Simulation summary

## Ti2GeSi3 in P4/nmm
PBEsol results
formation enthalpy: -0.43 eV per atom